An unsupported nanowire of diameter 0.97 nm with its axis along [10-10], made of niobium disilicide (P6_222, #180) (42 atoms per unit cell, composition Nb14Si28) was studied in RPBE on rescaled r²SCAN geometries (remark: this method missed its lab check on elements' work functions), where its electron work function equals 4.08 eV.
the gas-phase ion-pair formation e⁻ + MoCl5·C5H5N → [MoCl4·C5H5N]⁺ + Cl⁻ + e⁻ (py: pyridine) was studied in B2GP-PLYP-D3(BJ)//ωB97X-D3(BJ) (remark: not checked against measurements), where its reaction threshold energy from thermochemistry at 0 K equals 6.31 eV.
the reaction Rh(EtCp)(chd)* → Rh(chd)* + (EtCp)* on Rh(111) precovered with 7.6 CO per nm² (1.57 nm² cell, chd: 1,3-cyclohexadiene) was studied in r²SCAN+rVV10//rev-vdW-DF2 (remark: the same calculation in rev-vdW-DF2 missed its lab check on clean surfaces' barriers; a lower path may have been missed; DFT didn't follow the whole path; the slab's lower magnetic state isn't used), where its forward activation barrier from the adsorbed reactant equals 0.27 eV.
An O atom (bonded to 3 Zr at 2.06 to 2.13 Å; 3.1 Å from the defect's centre; 5.5 Å into the amorphous Hf0.5Zr0.5O2 from the interface) at interstitial H (charge -2; spin moment 1 μB; 4.5 Å into the amorphous Hf0.5Zr0.5O2 from the interface) in a stack of a-Hf0.5Zr0.5O2/a-SiO2 stack was studied in PBEsol ΔSCF on HSE06 geometries (remark: atoms' shifts narrowly missed their lab check; one small model of the interface; the mean of any spin-split line; includes a wider rearrangement of the stack), where its EB(O 1s, with defect) − EB(O 1s, same atom without defect) equals -0.09 eV.
an extra W atom in hydrogenated amorphous silicon nitride (SiN:H) with 20% H (charge +4, Fermi level at mid-gap, mean over cells' lowest sites) was studied in DD-PBE0 on r²SCAN geometries (remark: not checked against measurements; the glass is a bond-switching model; the guest binds to a flaw of the glass in some cells), where its solution energy with a gas-phase W atom as reference equals 0.33 eV.
Within HISS, N on O's site near the interface of amorphous SiO2 on amorphous InGaZnO4 (3.0 Å into the amorphous InGaZnO4 from interface 1, at a site bonded to 1 Ga + 1 In + 2 Zn, Fermi level at the VBM of amorphous InGaZnO4, against N2 molecules and O2 molecules) (remark: one site in one model; includes a wider rearrangement of the stack; its depth differs with its charge; not checked against measurements) is found to have an E_f (q = +1) of 1.98 eV.
A Ga atom (bonded to 4 O; 2.52 Å from the defect) at an O vacancy (charge +2; the missing O was bonded to 2 Ga and 2 Zn; nearest metals Zn at 2.1 Å, Ga at 2.5 Å, Zn at 2.5 Å, Ga at 3.3 Å and Ga at 3.3 Å) in amorphous indium gallium zinc oxide with an atomic ratio of In:Ga:Zn = 1:3:6 was studied in r2SCAN meta-GGA (remark: such values missed their lab check; a learned potential made the glass; includes a lasting rearrangement of the glass), where its ⁷¹Ga quadrupolar coupling constant C_Q equals 27.6 MHz and its EFG tensor asymmetry equals 0.88.
gaseous B(iPr)Cl2 (name: dichloro(isopropyl)borane) was studied in binary-encounter-Bethe (BEB) theory on G0W0 levels//ωB97X-D3(BJ) (remark: not checked against measurements), where its total electron impact ionisation cross-section at 12 eV equals 0.123 Å², its total electron impact ionisation cross-section at 15 eV equals 1.83 Å², its total electron impact ionisation cross-section at 20 eV equals 5.91 Å², its total electron impact ionisation cross-section at 30 eV equals 11.7 Å², its total electron impact ionisation cross-section at 50 eV equals 16.4 Å² and its total electron impact ionisation cross-section at 70 eV equals 17.2 Å².
Within TASK on r²SCAN geometries, substitutionally Ge-doped Zn2SnO4 (P4122) (12.5% of Sn sites, 1.5×10²¹ cm⁻³) (regularly spaced neutral dopants, constrained to the pristine r2SCAN cell, no SO coupling) (remark: not checked against measurements) is found to have a doping-induced valence band edge shift (aligned at the host cores) of 0.008 eV, an unfolded weight at the valence band edge Ev of 98 %, a Ge-projected weight of the valence-band edge of 0.1 %, a dopant-induced CB edge shift (host-core reference) of -0.007 eV, a spectral weight retained by the conduction band edge of 100 % and a Ge-projected weight of the conduction-band edge of 3.1 %.
The ligand transfer F* + Si(CH3)4 → CH3* + SiF(CH3)3, which hands CH3 to a top Y atom (originally bonded to 3 O and 3 F) on fluorinated bixbyite Y2O3(111) with 3.1 F/nm² (1.94 nm² surface cell) was studied in rev-vdW-DF2//r²SCAN+rVV10 (remark: r2SCAN+rVV10 missed its lab check on barriers; the reagent may bind far more strongly at the surface's O), where its intrinsic barrier from the adsorbed state equals 2.88 eV and its overall barrier including desorption (largest rise from any state to a later one) equals 2.88 eV.
Within HSE06-D3(BJ) on r²SCAN+rVV10 geometries, a heterobilayer of PtSSe over ZrS2, stacked AbC CaB, with atomic planes Se, Pt, S from the bottom up in the upper layer (anion positions in capital letters, lowest plane first, strained to remove the lattice mismatch) (remark: not checked against measurements; sensitive to the layer spacing, which this method didn't relax) is found to have a total energy relative to the AbC AbC-stacked bilayer of 144.65 meV per unit cell.
bilayer In2S3 in the α-In2Se3 structure, fourfold sides pointing away from the interface, on the sliding path from AbBcA BaCcB to AbBcA CbAaC stacking (-4% in-plane biaxial strain, sites labeled bottom to top, uppercase for anions and lowercase for cations) was studied in rev-vdW-DF2 (remark: not checked against measurements), where its 2D elastic stiffness constant C11 of the monolayer equals 96.2 N/m and its 2D elastic stiffness constant C12 of the monolayer equals 42.9 N/m.
Within rev-vdW-DF2//r²SCAN+rVV10, the etch step (*CH2)SiF3 + HF(g) + H2O(g) → *CH3 + H2O(g) + SiF4(g) (HF breaking the last Si-C back bond, with H2O as the proton's relay) on single-silanol-terminated (101) surface of α-cristobalite SiO2 with a hydroxyl density of 4.9 nm⁻² (1.63 nm² surface cell) (remark: not checked against measurements) is found to have a co-adsorption energy of the two reactant molecules (negative if bound) of -1.37 eV, an energy of the separated products relative to the separated reactants of -1.00 eV, an adsorbed product complex energy with respect to the isolated reactants of -1.59 eV and an energy change on desorption of both gaseous product molecules of 0.58 eV.
Within r²SCAN on r²SCAN+rVV10 geometries, an N atom (in NO2; bonded to 2 O) of reacted HNO3 (split into NO2 (on Cu) and OH (on Cu)) on bare Cu(111) slab (adsorbed at an areal density of 1.14/nm²) (remark: other products may be lower) is found to have a ground-state Bader charge of N of 0.62 e, a q_Bader(N) with the core hole (hole charge included) of 0.05 e and an increase in the adsorbate's Bader electron population with the core hole (an overestimate of the charge transfer) of 1.04.
The band of the antisymmetric Al-O stretch of O bonded to three Al and Mo (2 modes per cell) at the reacting site after the step MoCl5 → MoCl4* + Cl* on clean α-Al2O3(0001) surface (cell area 1.4 nm²) was studied in r²SCAN+rVV10 (remark: such values missed their lab check in r2SCAN+rVV10; the product may have lower forms; less sure, as it couples to atoms that were held), where its intensity-weighted ⟨ν̃_harm⟩ equals 715 cm^-1.
an O vacancy near the amorphous Al2O3/β-Ga2O3(-201) interface (3-coordinated site (all Al) in amorphous Al2O3, 1.4 Å away from interface 1) was studied in HISS (remark: one site in one model; a lower structure may be missing; the same calculation in HSE06 missed its lab check), where its Fermi-level position of the +2/0 charge-state crossover above the β-Ga2O3 VBM equals 4.63 eV.
Within ωB97M-V/SMD//B3LYP-D4, the aqueous cleavage of the Si-N bond of SiF2-NH in the ring SiF2NH(SiH2NH)3 (a cluster model of silicon nitride) by water (helped by H3PO4) (3 further explicit waters, etchant at 1 mol/L, associative path) (remark: this method missed its lab check; ωB97M-V's Si-N barriers are far below those from measured etch rates) is found to have a Gibbs free energy barrier at 25 °C (largest rise from the reactants or any preceding minimum) of 80.3 kJ/mol, a log10 of the per-bond transition state theory rate in s⁻¹ at 25 °C in 1 M etchant of -1.3 and a log k2 (Eyring, per bond, k2 in M⁻¹ s⁻¹, 25 °C, infinite dilution) of 6.2.
Within optB88-vdW//rev-vdW-DF2, WCl5* dissociation into WCl4* and Cl* on the Si-terminated (112) surface of tetragonal WSi2 with 5.6 preadsorbed I atoms per nm² (surface cell area 1.24 nm²) (remark: the same calculation in rev-vdW-DF2 missed its lab check on clean surfaces' barriers; the layer has a lower arrangement that the search missed; the surface itself rearranges; the layer rearranges into a higher form than its reference, and a lower one may exist; may include a further rebuilding of the surface; any barrier to entering the layer is left out) is found to have a transition-state energy referenced to the vapour-phase reactant of -0.42 eV.
Within HSE06 (partly with r²SCAN force constants) + T-matrix and Boltzmann transport, Te-site Ge (Ge_Te) in zinc telluride (charge -2, defect conc. 1E20 cm-3, w/o free-carrier scattering) (remark: the same calculation in r2SCAN missed its lab check on dopants that give free carriers; the defect's scattering is probably a little low; the change in the bonds probably reaches beyond the atoms calculated) is found to have a κ_lat at 300 K with the defect modeled as a pure force-constant perturbation of 14.2 W/mK.
gaseous RhI(CO)3 (name: tricarbonyliodorhodium) was studied in binary-encounter-Bethe (BEB) theory on G0W0 levels//ωB97X-D3(BJ) (remark: not checked against measurements), where its total electron impact ionisation cross-section at 70 eV equals 20.1 Å², its total electron impact ionisation cross-section at 100 eV equals 19.7 Å², its total electron impact ionisation cross-section at 200 eV equals 16.0 Å², its total electron impact ionisation cross-section at 500 eV equals 9.62 Å² and its total electron impact ionisation cross-section at 1000 eV equals 5.90 Å².
Within r2SCAN meta-GGA, Li on Ge's site in zinc-blende GeSi (F-43m) is found to have a Li local moment for q = 0 (PAW sphere) of 0.01 Bohr magnetons.
Diffusion of interstitial Au in hexagonal lanthanum(III) oxide (P-3m1, #164) (path: the lowest for long-range travel within one plane, charge +1) was studied in DFT (PBEsol) (remark: not checked against measurements), where its migration barrier equals 0.28 eV.
Within DFT (PBEsol), the Hf-doped (11-21)[1-100] symmetric tilt GB in hcp Ru (A = 0.84 nm² per solute) (remark: only its sign in r2SCAN was checked against measurements) is found to have a Rice-Wang change in work of separation per solute atom, solute at its most stable site on either fracture surface (negative if embrittling) of -1.16 eV.
gaseous CoBr2 (name: cobalt dibromide) was studied in binary-encounter-Bethe (BEB) theory on Hartree-Fock orbitals with an ωB97M-V threshold (remark: not checked against measurements), where its total electron impact ionisation cross-section at 12 eV equals 0.211 Å².
An In atom (bonded to 5 O; 3.94 Å from the defect) at an O vacancy (charge +2; the missing O was bonded to 2 In and 2 Zn; nearest metals Zn at 2.1 Å, Zn at 2.3 Å, In at 2.4 Å, In at 2.4 Å and Zn at 2.8 Å) in amorphous oxide of In and Zn in the atomic ratio 1:2 was studied in r2SCAN meta-GGA (remark: not checked against measurements; a learned potential made the glass; includes a lasting rearrangement of the glass; without the cell's charged background, about 0.2 eV higher per unit of positive charge; with the core hole its sign may differ), where its initial-state ΔBE(In 1s) vs. the In mean in the defect-free film equals -0.03 eV and its initial-state contribution to the In 1s binding energy shift, referenced to the same atom with no defect present equals -0.09 eV.
Within HSE06//r²SCAN+rVV10, a single Fe atom adsorbed on clean InAs(110) (remark: the same calculation in r2SCAN+rVV10 missed its lab check on barriers; the adatom is metastable, as it's lower once it enters or rearranges the surface; it may sink or react before it hops; it lies within the top layers, so is no ordinary adatom; functionals disagree on its spin) is found to have a lowest-barrier direction's hop activation energy of 0.163 eV and an adatom migration barrier for hopping in the second most favorable direction of 0.776 eV.
Sb-site C (C_Sb) in orthorhombic antimony(III) selenide (4c site, 5-fold coordinated by selenium, average site–Se distance 2.84 Å) was studied in HSE06 hybrid DFT (remark: not checked against measurements), where its Ec − ε(−1/0) equals 0.14 eV.
Within RPBE//rev-vdW-DF2, the reaction Mo(CO)6* → Mo(CO)5* + CO* on Si-terminated tetragonal MoSi2(112) precovered with 6.1 Cl per nm² (1.65 nm² cell) (remark: the surface itself rearranges; the search may have missed a lower arrangement of the layer; may include a further rebuilding of the surface) is found to have a transition-state energy referenced to the vapour-phase reactant of 2.00 eV.
Within r2SCAN meta-GGA, an O atom (bonded to 1 In and 2 Ga; 3.98 Å from the defect) at interstitial H (charge +1; as a hydroxyl; nearest metals In at 2.5 Å, Ga at 2.5 Å, Ga at 2.7 Å, Ga at 3.1 Å and Ga at 3.1 Å) in amorphous In-Ga oxide (In:Ga = 1:1) (remark: not checked against measurements; a learned potential made the glass; includes a lasting rearrangement of the glass; without the cell's charged background, about 0.2 eV higher per unit of positive charge; with the core hole its sign may differ) is found to have an initial-state ΔBE(O 1s) vs. the O mean in the defect-free film of -0.48 eV and an initial-state contribution to the O 1s binding energy shift, referenced to the same atom with no defect present of -0.05 eV.
Si-site Rh (Rh_Si) in β-trisilicon tetranitride (charge 0, spin 1/2, about Cs symmetry, nucleus: N with 2 Si at 1.69 to 1.71 Å and 1 Rh at 1.95 Å, 1.95 Å from the atom with the most spin, mean of 2 alike) was studied in DD-PBE0 on HSE06 geometries, where its isotropic ¹⁴N hfcc equals 6.86 MHz, its nitrogen-14 anisotropic hyperfine parameter (A∥ − a)/2 equals 5.52 MHz, its ¹⁴N nuclear quadrupole coupling constant equals -2.79 MHz and its site spin magnetisation (Voronoi-cell integration) equals 0.091 electrons.
An O atom (of a hydroxyl; neighbours Ga at 2.03 Å (which has 5 O), In at 2.08 Å (4 O); H at 0.981 Å; 0.98 Å from the defect) at interstitial H (charge +1; as a hydroxyl; nearest metals Ga at 2.4 Å, In at 2.7 Å, Ga at 2.8 Å, Zn at 2.9 Å and In at 3.5 Å) in amorphous InGaZnO4 of low density (5.53 g/cm³) was studied in r²SCAN with a full core hole (remark: such values missed their lab check; a learned potential made the glass), where its O K-edge onset energy relative to that of the same atom in the defect-free cell equals 1.76 eV and its shift in the center of gravity of the O K-edge absorption relative to the same atom without the defect equals 0.98 eV.
[Mg(H2O)6]²⁺ + C10H12N2O8⁴⁻ ⇌ [Mg(C10H12N2O8)(H2O)]²⁻ + 5 H2O (aq) (ligand, in any protonation state: ethylenediaminetetraacetate) was studied in r²SCAN-D4/SMD//B3LYP-D4 with no outer waters (remark: the same calculation in ωB97M-V/SMD missed its lab check; the method's mean absolute error on like measurements is 10.1 log units), where its log10 of the stability constant at 25 °C equals 33.4.